First-principles data

* FeCoO₄, ultrathin sheet: DFT-PBE work function Φ 7.5 eV
* VTe2, sheet: DFT-PBEsol work function Φ 4.6 eV
* WMoO₆, ultrathin sheet: DFT-PBE (remark: doubtful) work function Φ 7.9 eV
* NbSe2, sheet: DFT-PBE work function Φ 5.5 eV
* TiSSe, ultrathin sheet, uniaxial ΔL/L0 = -2.4% along the in-plane direction orthogonal to a shortest lattice vector: revPBE work function Φ 5.4 eV
* Mo3Nb2VS12, sheet, -1.5% biaxial strain in its plane: DFT-PBEsol work function Φ 6.0 eV
* Hf₂ZrSnSe₈, ultrathin sheet: DFT-PBE work function Φ 5.6 eV
* TaInPBr, ultrathin sheet: rSCAN (remark: doubtful) work function Φ 3.9 eV
* C, sheet, +1% uniaxial strain in its plane, at right angles to a shortest lattice vector: DFT-PBEsol (remark: doubtful) work function Φ 4.3 eV
* ZrCl, ultrathin sheet, under an in-plane biaxial strain of +1.6%: DFT-r2SCAN (remark: doubtful) work function Φ 3.7 eV
* WMo₃O₁₂, ultrathin sheet, uniaxial strain of +2% in the sheet plane, transverse to the shortest primitive vector, no Poisson relaxation: rev-vdW-DF2 (remark: doubtful) work function Φ 8.2 eV
* Sn4Se3STe4, sheet, +2% biaxial strain in its plane: BLYP (remark: doubtful) work function Φ 5.4 eV
* CrNbS₄, ultrathin sheet: DFT-PBEsol work function Φ 6.0 eV
* SnWSe₄, ultrathin sheet: r2SCAN+rVV10 (remark: doubtful) work function Φ 5.5 eV
* RuPO₃, ultrathin sheet: DFT-PBE work function Φ 5.2 eV
* ReSSe, sheet: DFT-PBE (remark: doubtful) work function Φ 4.2 eV